Formula  System  Method  Remark  Cu 2p3/2 BE (vs. EF, one-point calibration to experiment) [eV]  ΔBE(Cu 2p3/2) vs. the substrate peak [eV]
clean Cu(100) surface  surface Cu atom (bonded to 8 Cu, and to C of the adsorbate; 0.1 Å above the adsorbate-free surface's top heavy atom; one of 2 alike) beside intact adsorbed aniline, adsorbate coverage of 0.99 per nm²  PBEsol ΔSCF on r²SCAN+rVV10 geometries  its lab check passed, but had no case like this  932.63  -0.18